{"formula": "SnSi3", "sg": "P3m1", "case": "+3.6% uniaxial strain along [1-100], other dimensions held", "xc": "PET-MAD-S 1.6 (machine-learned potential)", "lowest optical phonon at the zone centre (negative if imaginary) [cm⁻¹]": 84.10}
{"formula": "HfGeSi4N8", "sg": "F-43m", "xc": "PBEsol", "lowest optical phonon at the zone centre (negative if imaginary) [cm⁻¹]": 184.1, "mean electronic relative permittivity": 6.416, "long-wavelength refractive index (mean over directions)": 2.533, "birefringence (extraordinary less ordinary index)": 0.000}
{"formula": "PdCd3", "sg": "Pm-3m", "case": "+3% uniaxial strain along [001], other dimensions held", "xc": "PBEsol", "lowest optical phonon at the zone centre (negative if imaginary) [cm⁻¹]": 82.55}
{"formula": "Cs2FBr", "sg": "Fm-3m", "xc": "WC", "lowest optical phonon at the zone centre (negative if imaginary) [cm⁻¹]": -65.45}
{"formula": "Bi2O2Se", "sg": "I4/mmm", "case": "-1.6% biaxial strain in the (001) plane", "xc": "MACE-MPA-0 (machine-learned potential)", "lowest optical phonon at the zone centre (negative if imaginary) [cm⁻¹]": 53.85}
{"formula": "NbTiSi2", "sg": "Pmmm", "xc": "PET-OMat-S (machine-learned potential)", "lowest optical phonon at the zone centre (negative if imaginary) [cm⁻¹]": -90.33}
{"formula": "Sc6CdB2Sb", "sg": "P4/mmm", "xc": "PET-OMAD-S (machine-learned potential)", "lowest optical phonon at the zone centre (negative if imaginary) [cm⁻¹]": 76.50}
{"formula": "Cs2BiSbTe4", "sg": "C2/m", "xc": "PBEsol", "lowest optical phonon at the zone centre (negative if imaginary) [cm⁻¹]": 42.51}
{"formula": "TiBiFe2O6", "sg": "R3", "xc": "CHGNet 0.3.0 (machine-learned potential)", "lowest optical phonon at the zone centre (negative if imaginary) [cm⁻¹]": 86.93}
{"formula": "Sc2InN3", "sg": "I4/mmm", "case": "-1.5% biaxial strain in the (001) plane", "xc": "PET-MAD-S 1.6 (machine-learned potential)", "lowest optical phonon at the zone centre (negative if imaginary) [cm⁻¹]": 147.8}
{"formula": "Ba3ZrSn2O9", "sg": "P4/mmm", "xc": "PBE", "lowest optical phonon at the zone centre (negative if imaginary) [cm⁻¹]": 70.37, "mean electronic relative permittivity": 4.853, "long-wavelength refractive index (mean over directions)": 2.203}
{"formula": "wurtzite CdSe", "sg": "P63mc", "case": "+2.4% biaxial strain in the (0001) plane", "xc": "bond-order (force field)", "lowest optical phonon at the zone centre (negative if imaginary) [cm⁻¹]": 62.11}
{"formula": "Bi2Te2Se", "case": "sheet, +2.4% biaxial strain in its plane", "xc": "PBE+D3", "lowest optical phonon at the zone centre (negative if imaginary) [cm⁻¹]": 36.28}
{"formula": "rutile TiO2", "sg": "P4_2/mnm", "xc": "PBEsol", "remark": "doubtful", "lowest optical phonon at the zone centre (negative if imaginary) [cm⁻¹]": 83.10}
{"formula": "Na2CoCrO4", "sg": "P-3m1", "xc": "SevenNet-0 (machine-learned potential)", "lowest optical phonon at the zone centre (negative if imaginary) [cm⁻¹]": 54.03}
{"formula": "HgTe", "sg": "P3221", "xc": "PBEsol", "lowest optical phonon at the zone centre (negative if imaginary) [cm⁻¹]": 20.85}